Calculated properties

Calculations on the (112̄0) face of rhombohedral Au₂In₂SnBi intermetallic (space group R3m, No. 160) (9.3 Å thin film) with HSEsol yield a density of states within about 0.2 eV of the Fermi energy of 0.429 states/eV per atom.
With r2SCAN+SOC, we obtain for the (11-20) surface of BaPd2Au (space group R-3m) (4.6 Å film) a surface energy per unit area of 1.01 J m-2.
Calculations on the point defect Er_W in hexagonal WSi₂ (sublattice concentration 1/9) with DFT (r2SCAN) yield a substitution energy E_sub of 0.13 eV.
With DFT (PBEsol), we obtain for the point defect V_Cl× (4-fold site) in tetragonal KMgCl₃ (potassium magnesium chloride) (space group P4/mbm, No. 127) (supercell of 40 atoms) a calculated largest spacing between adjacent energy levels near the Fermi level of 3.450 eV and a calculated energy gap between occupied and unoccupied states of 0.442 eV.
Calculations on the point defect Si_Ni× (site 1 of 3) in tetragonal Ca₂Ni₄AlSi₃ (calcium nickel aluminum silicide) (space group P4̄m2, No. 115) (supercell of 30 atoms) with MVS yield a density of states within about 0.4 eV of the Fermi energy of 0.538 states/eV per atom.
Calculations on a slab cut parallel to the (110) plane of Sr₄ZnIn intermetallic (roughly 8 Å in thickness, outermost In sites occupied by Cd) with DFT (r2SCAN) yield a density of states within about 0.2 eV of the Fermi energy of 0.915 states/eV per atom.
With hybrid DFT (HSE06), we obtain for the (112̄0) face of rhombohedral La₂CoSi (lanthanum cobalt silicide) (space group R3m, No. 160) (4.0 Å thin film) a work function of 3.09 eV.
With PBEsol+DMFT, we obtain for D019 Co₃Pt (space group P6₃/mmc, No. 194) a largest persistent d-electron local moment in the paramagnet of 0.979 μ_B, a largest equal-time local magnetic moment of any d shell of 1.695 μ_B and a quasiparticle mass renormalisation of 2.417.
With CAM-B3LYP+SOC, we obtain for monoclinic Al4 As2 Bi1 Ga8 Sb9 (space group Cm, No. 8) (well-separated dopants) (remark: doubtful: it includes the strain energy of another functional's geometry) a pair interaction energy (negative = attractive) of -0.072 eV.
Calculations on triclinic Br2 Cl4 Ti3 (space group P1, No. 1) with PET-OMat-S+D3(BJ) (machine-learned potential) yield a heat of formation of -1.66 eV per atom.
With DFT (LDA), we obtain for the (100) face of tetragonal Ca₆ZnGa intermetallic (space group I4/mmm, No. 139) (10.5 Å thin film) (remark: doubtful) a density of states within about 0.2 eV of the Fermi energy of 0.903 states/eV per atom.
With DFT (r2SCAN), we obtain for the point defect Ga_Au (next to 5 Au, 1 Cu and 5 In) in rhombohedral Au₆CuIn₃ intermetallic (space group R3̄, No. 148) (sublattice concentration 1/24) (remark: doubtful) a substitution energy E_sub of 0.22 eV.
With r2SCAN+D3(BJ), we obtain for the (010) face of orthorhombic SrZrSe₃ (strontium zirconium selenide) (space group Pnma, No. 62) (5.9 Å thin film) a VBM depth below vacuum of 6.13 eV.
Calculations on cubic Ag1 Au3 Ge1 Sb3 (space group Pm3̄m, No. 221) with rMS-RPBEl (remark: doubtful: it includes the strain energy of another functional's geometry) yield a mixing energy relative to Au₄GeSb₃ and Ag₄GeSb₃ in the Pm3̄m structure of 3.873 meV per atom.
With hybrid DFT (HSE06), we obtain for monoclinic Al2 Mg1 S3 Se1 (space group Cm, No. 8) a Voigt–Reuss–Hill shear modulus of 22.37 GPa, a Young's modulus (Voigt–Reuss–Hill average) of 57.46 GPa, a mixing energy relative to MgAl₂Se₄ and MgAl₂S₄ in the I4̄2m structure of 3.839 meV per atom, a VRH Poisson's ratio of 0.284, a speed of sound (longitudinal, polycrystalline) of 5.294 km/s and a transverse acoustic velocity v_T in polycrystalline form of 2.907 km/s.
Calculations on the (110) face of tetragonal Rh₃PtAl₄ intermetallic (space group P4/mmm, No. 123) (6.2 Å thin film) with DFT (PBEsol) yield a surface energy per unit area of 1.97 J m-2.
Calculations on the (112̄0) face of karelianite (V₂O₃) (7.2 Å thin film) with hybrid DFT (HSE06) (remark: doubtful: the result may owe much to the strain of another method's geometry) yield a conduction band minimum below the vacuum level of 4.13 eV.
Calculations on Co4BC (space group Fdd2) with DFT (r2SCAN) yield a cell volume per atom of 9.0 A^3/atom.
With HSEsol, we obtain for the (010) face of orthorhombic BeZnS₂ (beryllium zinc sulfide) (space group Pmc2₁, No. 26) (6.3 Å thin film) a conduction band minimum below the vacuum level of 2.50 eV.
Calculations on the point defect Cu_Pt× in monoclinic WPt₄Cu₃ intermetallic (space group C2/m, No. 12) (relative to the pure elements, supercell of 32 atoms) with r2SCAN+SOC (remark: doubtful: it includes the strain energy of another functional's geometry) yield a defect formation enthalpy ΔH_f of 0.76 eV.
With DFT (r2SCAN), we obtain for the point defect Ge_Al (10-fold site) in monoclinic LaMn₄Al₈ intermetallic (space group C2/m, No. 12) (sublattice concentration 1/16) (remark: not the ground state) a density of states within about 0.4 eV of the Fermi energy of 0.494 states/eV per atom, a spin polarization ratio near the Fermi energy of -37.95 %, a net μ_spin per cell of 21.7 μ_B and a maximum site-projected spin moment of 3.017 μ_B.
Calculations on As substituting for Se in Ag3TeSe3Br (space group R3m) (1 in 12) with LAK (remark: doubtful: it includes the strain energy of another functional's geometry) yield a substitution energy E_sub of 1.08 eV.
With r2SCAN+rVV10, we obtain for the point defect Ti_Ni× (8-fold site) in monoclinic TiNi₂Te₃ (titanium nickel telluride) (space group P2₁/m, No. 11) (relative to the pure elements, supercell of 24 atoms) a defect formation enthalpy ΔH_f of -1.11 eV.
Calculations on the (100) face of tetragonal LaZnNiGe₂ (lanthanum zinc nickel germanide) (space group I4̄m2, No. 119) (6.2 Å thin film) with PET-OMat-S (machine-learned potential) yield a surface energy per unit area of 1.09 J m-2.
Calculations on the (001) surface of SrAg2GeS4 (space group I222) (11.4 Å film) with DFT (r2SCAN) yield a calculated E_g^dir of 1.482 eV.
With hybrid DFT (HSE06), we obtain for Fe substituting for Ga in beta-GaS (space group P63/mmc) (1 in 16) a calculated energy gap between occupied and unoccupied states of 0.933 eV, a net μ_spin per cell of 5 μ_B and a maximum site-projected spin moment of 3.738 μ_B.
Calculations on tetragonal BaZnAl₃ intermetallic (space group I4̄m2, No. 119) with DFT (r2SCAN) yield a cell volume per atom of 23.1 A^3/atom.
With DFT (r2SCAN), we obtain for cubic V₂MnNi₃Ga₂ intermetallic (space group Pn3̄m, No. 224) (remark: doubtful: a missing or small moment may come from starting with too little spin, or none) a mixing energy relative to VMn₂Ga and VNi₂Ga in the Fm3̄m structure of 58.56 meV per atom.
With DFT (LDA), we obtain for the point defect S_At in rhombohedral At1 Ca2 Sb1 (space group R3̄m, No. 166) (sublattice concentration 1/7) a calculated largest spacing between adjacent energy levels near the Fermi level of 0.966 eV and a calculated energy gap between occupied and unoccupied states of 0.000 eV.
With PET-OMAD-S (machine-learned potential), we obtain for the point defect Ge_Sn× (site 2 of 5) in triclinic Ge2 Si5 Sn5 (space group P1, No. 1) (relative to the pure elements, supercell of 24 atoms) a defect formation enthalpy ΔH_f of -0.08 eV.
Calculations on the point defect Zn_Ga in monoclinic GaAl₂Sb₃ (gallium aluminum antimonide) (space group P2, No. 3) (sublattice concentration 1/4) with hybrid DFT (HSE06) yield a calculated largest spacing between adjacent energy levels near the Fermi level of 1.157 eV and a calculated energy gap between occupied and unoccupied states of 0.000 eV.
Calculations on the (100) tetragonal ordered HgSe₀.₄Te₀.₆ surface (space group I4̄m2, No. 119) (4.5 Å thin film) with hybrid DFT (HSE06) yield a calculated energy gap of 1.75 eV.